First-principles data

At the r2SCAN-D4/SMD//B3LYP-D4 level, the splitting of the silicon–hydrogen bond of Si(SiH₃)F₂–H (a cluster mimicking silicon) by HF dissolved in water (3 additional explicit water molecules, 1 M etchant, associative mechanism) (remark: this method missed its lab check) shows a Gibbs energy of activation at 25 °C taken as the largest increase from the reactants or any preceding minimum of 30.1 kJ/mol and a log10(k_Eyring/s⁻¹) per bond at 25 °C with 1 mol/L etchant of 7.5.
According to DLPNO-CCSD(T)/CBS//B3LYP-D4 plus ωB97M-V/SMD solvation, the aqueous cleavage of the Si-N bond of Si(OH)3-NHSiH3 (a cluster model of silicon nitride) by HO2⁻ (keeping its O-O bond) (3 additional explicit water molecules, 1 M etchant, associative mechanism) (remark: this method missed its lab check; ωB97M-V's Si-N barriers are far below those from measured etch rates) has a Gibbs energy of activation at 25 °C taken as the largest increase from the reactants or any preceding minimum of 52.4 kJ/mol and a log10(k_Eyring/s⁻¹) per bond at 25 °C with 1 mol/L etchant of 3.6.
At the LC-ωPBE-D3(BJ)/SMD//B3LYP-D4 level, the hydrolysis in aqueous acid (H₃O⁺) of the silicon–nitrogen bond of SiH₂(NH₂)-NHSiH₃ (a cluster representing hydrogen-rich nitride or polysilazane) (3 additional explicit water molecules, 1 M etchant, associative mechanism) (remark: this method missed its lab check; probably overstates the barrier, as another protonated group would leave first; rough, as its top isn't a saddle; ωB97M-V's Si-N barriers are far below those from measured etch rates) shows a Gibbs energy of activation at 25 °C taken as the largest increase from the reactants or any preceding minimum of 25.8 kJ/mol and a log10(k_Eyring/s⁻¹) per bond at 25 °C with 1 mol/L etchant of 8.3.
At the ωB97M-V/C-PCM//B3LYP-D4 level, the oxidation of the Ge–H bond in the SiGe cluster model GeH(SiH₃)(OH)–H by HO₂⁻ in water (3 additional explicit water molecules, 1 M etchant, stepwise oxidation) (remark: this method missed its lab check; probably too high, as this functional overestimates saddles with a long O-O bond; ωB97M-V's barriers for Ge and SiGe are far above those from measured etch rates) shows a Gibbs energy of activation at 25 °C taken as the largest increase from the reactants or any preceding minimum of 112.1 kJ/mol and a log10(k_Eyring/s⁻¹) per bond at 25 °C with 1 mol/L etchant of -6.9.
According to PBE0-D3(BJ)/SMD//B3LYP-D4, the aqueous oxidation of the Si-H bond of Si(OSiH3)(SiH3)(OH)-H (a cluster model of silicon with oxygen) by HO2⁻ (3 additional explicit water molecules, 1 M etchant, stepwise oxidation) (remark: this method missed its lab check) has a Gibbs energy of activation at 25 °C taken as the largest increase from the reactants or any preceding minimum of 46.6 kJ/mol and a log10(k_Eyring/s⁻¹) per bond at 25 °C with 1 mol/L etchant of 4.6.
At the ωB97M-V/SMD//B3LYP-D4 level, the aqueous oxidation of the Si-Ge bond of Si(GeH3)2(OH)-GeH3 (a cluster model of SiGe) by H2O2 (3 further explicit waters, etchant at 1 mol/L, multistep oxidation) (remark: this method missed its lab check; ωB97M-V's barriers for Ge and SiGe are far above those from measured etch rates) shows a Gibbs energy of activation at 25 °C taken as the largest increase from the reactants or any preceding minimum of 91.2 kJ/mol, a log10(k_Eyring/s⁻¹) per bond at 25 °C with 1 mol/L etchant of -3.2 and an Eyring log(k2/M⁻¹ s⁻¹) per bond at 25 °C and infinite dilution of -3.2.
At the r2SCAN-D4/SMD//B3LYP-D4 level, the aqueous cleavage of the Ge-F bond of Ge(OH)3-F by H2O2 (keeping its O-O bond) (3 additional explicit water molecules, 1 M etchant, associative mechanism) (remark: this method missed its lab check) shows a Gibbs energy of activation at 25 °C taken as the largest increase from the reactants or any preceding minimum of 41.2 kJ/mol and a log10(k_Eyring/s⁻¹) per bond at 25 °C with 1 mol/L etchant of 5.6.
At the ωB97M-V/C-PCM//B3LYP-D4 level, the HF-aided breaking of the Si-Cl bond of SiCl₃-Cl by H2O under aqueous conditions (with 3 extra explicit solvent waters and 1 molar etchant, a second alternative (associative) to the lowest-lying pathway found) (remark: this method missed its lab check) shows a Gibbs energy of activation at 25 °C taken as the largest increase from the reactants or any preceding minimum of 61.0 kJ/mol.
At the ωB97M-V/SMD//B3LYP-D4 level, the aqueous cleavage of the In-P bond of In(OH)2(H2O)-PH2 (a cluster model of InP) by H2SO4 (3 further explicit waters, etchant at 1 mol/L, its parts already together, a path on which the metal first binds the new group) (remark: this method missed its lab check; the metal has fewer neighbors than in many solids, so may react far more easily than its film; the metal may hold too few waters; ωB97M-V's barriers on metals are below measured ones) shows a Gibbs energy of activation at 25 °C taken as the largest increase from the reactants or any preceding minimum of 82.8 kJ/mol and a log10 k (Eyring, per bond, k in s⁻¹, 25 °C, 1 M preassociated etchant) of -1.7.
According to PBE0-D3(BJ)/SMD//B3LYP-D4, the aqueous VO(OH)₂-OVO(OH)₂ + HF₂⁻ reaction (V–O cleavage, V₂O₅ cluster model) (3 additional explicit water molecules, 1 M etchant, alternative to the lowest pathway found, incoming group binds to the metal first) (remark: this method missed its lab check; the metal has fewer neighbors than in many solids, so may react far more easily than its film; the metal may hold too few waters; ωB97M-V's barriers on metals are below measured ones; forms with a further bridge, which can be much lower, were left out) has a Gibbs energy of activation at 25 °C taken as the largest increase from the reactants or any preceding minimum of 37.3 kJ/mol.
At the r2SCAN-D4/SMD//B3LYP-D4 level, the aqueous oxidation of the Si-Ge bond of SiF3-GeH3 (a cluster model of SiGe) by HO2⁻ (3 further explicit waters, etchant at 1 mol/L, an alternative to the lowest path found, multistep oxidation) (remark: this method missed its lab check; rough, as a constrained structure stands in for a saddle; ωB97M-V's barriers for Ge and SiGe are far above those from measured etch rates) shows a Gibbs energy of activation at 25 °C taken as the largest increase from the reactants or any preceding minimum of 18.6 kJ/mol.
At the LC-ωPBE-D3(BJ)/SMD//B3LYP-D4 level, the H₃PO₄-aided aqueous reaction of water with the SiO₂ model cluster Si(OSiH₃)₃-OSiH₃ that breaks the Si–O bond (adduct-free direct pathway, 1 M etchant, 3 added explicit waters) (remark: this method missed its lab check) shows a Gibbs energy of activation at 25 °C taken as the largest increase from the reactants or any preceding minimum of 87.7 kJ/mol and a log10(k_Eyring/s⁻¹) per bond at 25 °C with 1 mol/L etchant of -2.6.
According to ωB97M-V/C-PCM//B3LYP-D4, the aqueous cleavage of the Zn-O bond of Zn(OH)(H2O)2-OIn(OH)2(H2O) (a cluster model of an oxide of In, Ga, Zn or Sn, such as IGZO or ITO) by H3PO4 (3 further explicit waters, etchant at 1 mol/L, a path on which the metal first binds the new group) (remark: this method missed its lab check; the metal has fewer neighbors than in many solids, so may react far more easily than its film; the metal may hold too few waters; ωB97M-V's barriers on metals are below measured ones; forms with a further bridge, which can be much lower, were left out) has a Gibbs energy of activation at 25 °C taken as the largest increase from the reactants or any preceding minimum of 25.6 kJ/mol and a log10(k_Eyring/s⁻¹) per bond at 25 °C with 1 mol/L etchant of 8.3.
According to ωB97M-V/C-PCM//B3LYP-D4, wet-chemical scission of the hafnium silicate model compound HfF₃–OSi(OH)₃ at its Hf–O bond by aqueous H₂O₂ along a pathway that conserves the O–O bond (extra explicit waters: 3, etchant: 1 M, path: new group binds to the metal first) (remark: this method missed its lab check; the metal has fewer neighbors than in many solids, so may react far more easily than its film; the metal may hold too few waters; ωB97M-V's barriers on metals are below measured ones; forms with a further bridge, which can be much lower, were left out) has a Gibbs energy of activation at 25 °C taken as the largest increase from the reactants or any preceding minimum of 73.4 kJ/mol and a log10(k_Eyring/s⁻¹) per bond at 25 °C with 1 mol/L etchant of -0.1.
According to ωB97M-V/SMD//B3LYP-D4, the aqueous cleavage of the Si-O bond of Si(OH)F2-OSiH3 (a cluster model of SiO2) by HF2⁻ (no further explicit waters, etchant at 1 mol/L, associative path) (remark: this method missed its lab check; with so few waters the separated reactants lie too high, so the etchant seems too reactive) has a Gibbs energy of activation at 25 °C taken as the largest increase from the reactants or any preceding minimum of 47.0 kJ/mol, a log10(k_Eyring/s⁻¹) per bond at 25 °C with 1 mol/L etchant of 4.6 and an Eyring log(k2/M⁻¹ s⁻¹) per bond at 25 °C and infinite dilution of 8.8.
At the ωB97M-V/SMD//B3LYP-D4 level, Si-Si bond cleavage in Si(OH)₃-SiH₃ (a cluster model of silicon) by HF₂⁻ in aqueous solution (plus 3 explicit H2O, etchant conc. 1 M, proceeding associatively on a path other than the lowest found) (remark: this method missed its lab check) shows a Gibbs energy of activation at 25 °C taken as the largest increase from the reactants or any preceding minimum of 55.5 kJ/mol.